rhombohedral NbSSe (R3m, No. 160)
functional: GFN1-xTB (tight binding)
stiffness matrix element C13: 43.15 GPa
stiffness matrix element C33: 215.8 GPa
stiffness matrix element C44: 17.63 GPa
polycrystalline Poisson's ratio ν (Hill average): 0.334

tetragonal NaCdO2 (P4/mmm, No. 123)
functional: DFT-PBEsol
stiffness matrix element C13: 48.19 GPa
stiffness matrix element C33: 218.1 GPa
stiffness matrix element C44: 39.00 GPa

PbCuPF (P4/mmm)
functional: WC
stiffness matrix element C13: 34.67 GPa
stiffness matrix element C33: 315.3 GPa
stiffness matrix element C44: 17.56 GPa
polycrystalline Poisson's ratio ν (Hill average): 0.299
longitudinal sound speed in the polycrystalline material: 3.897 km/s
vt (polycrystal): 2.085 km/s

trigonal TlCsCl2 (P-3m1, No. 164)
functional: DFT-PBEsol
stiffness matrix element C13: 13.68 GPa
stiffness matrix element C33: 32.80 GPa
stiffness matrix element C44: 10.83 GPa
polycrystalline Poisson's ratio ν (Hill average): 0.331
longitudinal sound speed in the polycrystalline material: 2.412 km/s
vt (polycrystal): 1.213 km/s

hexagonal ordered In0.5Ga0.5Se (P6_3mc, No. 186)
functional: PBE+D3(BJ)
stiffness matrix element C13: 11.20 GPa
stiffness matrix element C33: 38.89 GPa
stiffness matrix element C44: 9.18 GPa
polycrystalline Poisson's ratio ν (Hill average): 0.261

rhombohedral AlGa2ScO6 (R3, No. 146)
functional: DFT (LDA)
stiffness matrix element C13: 139.8 GPa
stiffness matrix element C33: 348.8 GPa
stiffness matrix element C44: 97.00 GPa
polycrystalline Poisson's ratio ν (Hill average): 0.305
longitudinal sound speed in the polycrystalline material: 8.270 km/s
vt (polycrystal): 4.378 km/s

trigonal HfSeTe (P3m1, No. 156)
functional: PBE+D3(BJ)
stiffness matrix element C13: 11.34 GPa
stiffness matrix element C33: 47.78 GPa
stiffness matrix element C44: 16.17 GPa
polycrystalline Poisson's ratio ν (Hill average): 0.201

tetragonal ordered Rb0.5K0.5H (P4/mmm, No. 123)
functional: DFT-PBE
stiffness matrix element C13: 5.75 GPa
stiffness matrix element C33: 26.72 GPa
stiffness matrix element C44: 8.89 GPa
polycrystalline Poisson's ratio ν (Hill average): 0.201
longitudinal sound speed in the polycrystalline material: 3.499 km/s
vt (polycrystal): 2.141 km/s

rhombohedral ordered Sn0.75Si0.25O2 (R-3, No. 148)
functional: DFT-PBEsol
stiffness matrix element C13: 117.5 GPa
stiffness matrix element C33: 452.0 GPa
stiffness matrix element C44: 97.71 GPa
polycrystalline Poisson's ratio ν (Hill average): 0.286
longitudinal sound speed in the polycrystalline material: 7.459 km/s
vt (polycrystal): 4.084 km/s

trigonal ordered Ga0.5Al0.5BN2 (P3m1, No. 156)
functional: DFT-PBEsol
stiffness matrix element C13: 110.6 GPa
stiffness matrix element C33: 667.1 GPa
stiffness matrix element C44: 122.0 GPa
polycrystalline Poisson's ratio ν (Hill average): 0.264
Vickers hardness HV from an empirical formula: 21.11 GPa
longitudinal sound speed in the polycrystalline material: 10.04 km/s

trigonal AlGa5As5P (P3m1, No. 156)
functional: DFT-PBEsol
stiffness matrix element C13: 30.96 GPa
stiffness matrix element C33: 159.3 GPa
stiffness matrix element C44: 34.92 GPa
polycrystalline Poisson's ratio ν (Hill average): 0.250
Vickers hardness HV from an empirical formula: 6.535 GPa
longitudinal sound speed in the polycrystalline material: 5.167 km/s

trigonal Pb3BrI5 (P3m1, No. 156)
functional: r²SCAN+rVV10
stiffness matrix element C13: 9.98 GPa
stiffness matrix element C33: 18.90 GPa
stiffness matrix element C44: 6.07 GPa
polycrystalline Poisson's ratio ν (Hill average): 0.303

hexagonal ordered In0.5Ga0.5S (P6_3mc, No. 186)
functional: PBE+D3(BJ)
stiffness matrix element C13: 11.32 GPa
stiffness matrix element C33: 40.14 GPa
stiffness matrix element C44: 10.02 GPa

ScInN2 (R-3m)
functional: DFT-PBE
stiffness matrix element C13: 84.83 GPa
stiffness matrix element C33: 331.9 GPa
stiffness matrix element C44: 77.35 GPa

Sb2Te2S (R3m)
functional: PBE+D3(BJ)
stiffness matrix element C13: 27.88 GPa
stiffness matrix element C33: 50.07 GPa
stiffness matrix element C44: 36.39 GPa
polycrystalline Poisson's ratio ν (Hill average): 0.246

LiInS2 (P3m1)
functional: DFT (LDA)
stiffness matrix element C13: 23.78 GPa
stiffness matrix element C33: 60.12 GPa
stiffness matrix element C44: 11.32 GPa

wurtzite BP (P63mc)
functional: DFT-r2SCAN
stiffness matrix element C13: 19.62 GPa
stiffness matrix element C33: 481.5 GPa
stiffness matrix element C44: 145.3 GPa
polycrystalline Poisson's ratio ν (Hill average): 0.116
Vickers hardness HV from an empirical formula: 26.57 GPa
longitudinal sound speed in the polycrystalline material: 11.66 km/s
lab value: BP (F-43m): Poisson's ratio = 0.19; BP (sphalerite, F-43m): microindentation hardness = 32 GPa (100 g load)

tetragonal ordered Ta0.5Nb0.5C (P4/mmm, No. 123)
functional: DFT-PBEsol
stiffness matrix element C13: 132.1 GPa
stiffness matrix element C33: 740.3 GPa
stiffness matrix element C44: 178.0 GPa
polycrystalline Poisson's ratio ν (Hill average): 0.223
longitudinal sound speed in the polycrystalline material: 7.514 km/s
vt (polycrystal): 4.487 km/s

Hg2SnF6 (P-31m)
functional: DFT-r2SCAN
stiffness matrix element C13: 54.82 GPa
stiffness matrix element C33: 42.28 GPa
stiffness matrix element C44: 18.33 GPa
polycrystalline Poisson's ratio ν (Hill average): 0.394
longitudinal sound speed in the polycrystalline material: 3.094 km/s
vt (polycrystal): 1.294 km/s

rhombohedral VLi3Te3S (R3m, No. 160)
functional: DFT-PBE
stiffness matrix element C13: 7.43 GPa
stiffness matrix element C33: 12.96 GPa
stiffness matrix element C44: 6.81 GPa

AgCd (P4/mmm)
functional: DFT (LDA)
stiffness matrix element C13: 111.7 GPa
stiffness matrix element C33: 117.6 GPa
stiffness matrix element C44: 61.51 GPa
polycrystalline Poisson's ratio ν (Hill average): 0.404
longitudinal sound speed in the polycrystalline material: 3.684 km/s
vt (polycrystal): 1.476 km/s

AlB2-type tungsten diboride (P6/mmm, No. 191)
functional: DFT-PBEsol
stiffness matrix element C13: 272.6 GPa
stiffness matrix element C33: 419.8 GPa
stiffness matrix element C44: 154.3 GPa
polycrystalline Poisson's ratio ν (Hill average): 0.292
longitudinal sound speed in the polycrystalline material: 6.544 km/s
vt (polycrystal): 3.545 km/s

hexagonal BiBeLi (P6_3/mmc, No. 194)
functional: DFT-PBE
stiffness matrix element C13: 7.25 GPa
stiffness matrix element C33: 30.96 GPa
stiffness matrix element C44: 8.40 GPa
polycrystalline Poisson's ratio ν (Hill average): 0.244

rhombohedral ScSbSe2Te (R3m, No. 160)
functional: optB88-vdW
stiffness matrix element C13: 19.11 GPa
stiffness matrix element C33: 48.99 GPa
stiffness matrix element C44: 19.32 GPa